DFT results

Crystal & Space group & Theory & Remark & Result \\
\hline
1H-CaAlSi & - & RPBE + Boltzmann transport with electron-phonon scattering & the same calculation in r2SCAN missed its lab check; the phonons aren't converged & ρ$_{a}$(295 K), phonon-limited 49.6 uOhm cm; electrical resistivity due to phonon scattering at 295 K, current along c 165 uOhm cm; electron-phonon resistivity ρ$_{e}$-ph at 295 K (inverse of the orientationally averaged conductivity) 64.7 uOhm cm; electron mean free path at 295 K, ρλ/ρ$_{ph}$ 2.71 nm \\
LiAg$_{2}$Ge & Fm$\bar{3}$m & RPBE + Boltzmann transport with electron-phonon scattering & the same calculation in r2SCAN missed its lab check & ρ$_{ph}$(295 K) 15.5 uOhm cm; electron mean free path at 295 K, ρλ/ρ$_{ph}$ 8.44 nm \\